According to DFT-r2SCAN, SrAg2SiS4 in I-42m has a net spin moment of 0.0 μB per atom.
At the Boltzmann equation in r2SCAN level, spinel ZnGa2O4 shows a fraction of the phonon thermal conductivity carried by interband tunneling at 300 K (r2SCAN BTE) of 3.00 %, a lattice thermal conductivity anisotropy ratio κ_max/κ_min at 300 K (BTE, r2SCAN) of 1.00, a lattice thermal conductivity along the least conductive direction at 300 K (BTE, r2SCAN) of 23.80 W/(m·K), a mean relative phonon linewidth at 300 K (BTE, r2SCAN) of 1.50 %, a r2SCAN BTE lattice thermal conductivity at 300 K, averaged over x, y and z of 23.80 W/(m·K) and an average lattice thermal conductivity at 300 K for a grain size of 20 nm (r2SCAN) of 5.4 W/(m·K). Experiment gives ZnGa2O4 (Fd-3m) a thermal conductivity of 22.1 W/(m K) (spinel, single crystal, 298 K).
At the r2SCAN+U level, LaCrPO6 in Cc (remark: the magnetic order is undecided) shows a net spin moment of 0.2 μB per atom.
At the phonons alone in r2SCAN, at 300 K level, Sc3Ni2Zn3 in P-62m shows an electron MFP at 300 K (r²SCAN, incl. SOC correction if any) of 3.6 nm and a ρ_ph(300 K) of 48.11 μΩ cm.
According to DFT-r2SCAN, CuCd2BS4 in I-4 has a modulus of rigidity (G) of 31 GPa and a tensile modulus of 84 GPa.
At the DFT-r2SCAN level, Sr3GeO5 in I4cm shows a maximum M_2 (longitudinal acoustic mode) of 0.77 10⁻¹⁵ s³/kg, a highest value of the Brillouin figure n⁷p²/(ρv) of 37.9 10⁻⁹ m² s/kg, a pressure coefficient of the mean refractive index of 3.26 10⁻³ per GPa and a max. stress optical coefficient (SOC) of 3.29 per TPa.
At the Boltzmann equation in PET-MAD, on a structure that the potential relaxed and DFT didn't level, Al2SiO5 in Pnma (temperature: 300) shows an isotropic average of the lattice thermal conductivity κ_l at 300 K from MLP-based BTE calculations of 17.14 W/(m·K), a highest principal lattice thermal conductivity at 300 K from the Peierls–Boltzmann equation with a machine-learned force field of 24.68 W/(m·K), a Boltzmann-transport lattice thermal conductivity κ_l along the poorest-conducting direction at 300 K from a machine-learned force field of 13.15 W/(m·K), a ratio of largest to smallest principal lattice thermal conductivity at 300 K from the phonon Boltzmann equation with a machine-learnt potential of 1.88, an isotopically pure mean κ_L at 300 K (MLIP, BTE) of 17.18 W/(m·K) and a mode-averaged relative phonon linewidth ⟨Γ/ω⟩ (MLFF + BTE, 300 K) of 0.88 %. Measurements on Al2SiO5 (Pnma) find a thermal conductivity of 9.09 W/(m K) (sillimanite, polycrystal, 298 K).
At the DFT-r2SCAN level, ScPdGa in Pnma shows an electrical resistivity of a square nanowire 8 nm wide at 300 K (r2SCAN, with any SOC correction) of 44.7 μΩ cm, a Drude relaxation time at 300 K (r2SCAN, with any spin-orbit correction) of 5.6 fs, a r2SCAN Ziman electron-phonon resistivity at 77 K, SOC-corrected where applicable of 8.57 μΩ cm, a Drude plasma frequency from r2SCAN, SOC-corrected where applicable of 4.65 eV, a temperature coefficient of the phonon-limited resistivity at 300 K (r2SCAN, with any spin-orbit correction) of 0.345 % per K and a ρ_max/ρ_min over directions (r2SCAN, SOC-corrected where applicable) of 1.35.